According to r2SCAN, the (001) face of scheelite ZrGeO₄ (10.5 Å film) has a computed band-gap energy of 4.4 eV.
At the PBE+D3(BJ) level, a neutral W vacancy defect (site 1 of 3) in niobium tungsten sulfide NbW₃S₈ (No. 25) (24-atom cell) shows a D(E) averaged from about 0.4 eV below to about 0.4 eV above EF of 0.550 states/eV per atom.
At the r²SCAN+SOC level, a Lu-on-Th substitution in thorium bismuth selenide ThBiSe (No. 129) (1 in 8) (remark: doubtful) shows a D(E) averaged from about 0.4 eV below to about 0.4 eV above EF of 0.499 states/eV per atom.
At the PBEsol level, intermetallic ZnPb (No. 221) shows a D(E) averaged from about 0.2 eV below to about 0.2 eV above EF of 0.479 states/eV per atom and a Fermi velocity averaged over the Fermi surface of 12.00 10⁵ m/s.
According to PBEsol, intermetallic Mn₃In (No. 187) (remark: doubtful) has a lattice parameter along the a axis of 2.818 angstrom, a unit cell dimension c of 8.097 angstrom, a density ρ of 8.340 g/cm^3, a mean nearest-neighbour (NN) spacing of 2.487 angstrom and a mean bond length at the In site for 12-fold coordination of 2.824 angstrom.
At the LDA level, TiVGe4 (F222) (remark: doubtful: it includes the strain energy of another functional's geometry) shows a ΔEf of -0.3 eV/atom.
According to PBEsol, the (11-20) surface of CaBaS2 (R-3m) (6.3 Å film) has an E_vac − E_VBM of 3.7 eV.
According to MACE-MPA-0 (machine-learned potential), the magnesium cadmium zinc oxide MgCd₃Zn₄O₈ (No. 156) has a θD from the mean sound velocity of 318.7 K.
According to PBE+SOC, a film with its surfaces parallel to the (001) planes of intermetallic HfNi (about 10 Å thick, with Zr for the outermost Hf) has a work function Φ of 3.4 eV.
According to r2SCAN, the (110) face of B2 MnNi (No. 221) (10.3 Å film) has a D(E) averaged from about 0.2 eV below to about 0.2 eV above EF of 0.555 states/eV per atom, a spin polarization near the Fermi level of -42.41 % and a highest spin moment of any atom of 3.977 μ_B.
At the PBEsol level, the tantalum niobium nitride Ta₂NbN₃ (No. 143) shows a lattice parameter along the a axis of 5.186 angstrom and a unit cell dimension c of 5.791 angstrom.
According to PBEsol, a neutral S vacancy defect (site 1 of 6) in cadmium mercury sulfide Cd₂HgS₃ (No. 156) (36-atom cell) has a computed largest Eg near the Fermi energy of 0.822 eV and a computed HOMO-LUMO energy gap ΔEHL of 0.822 eV.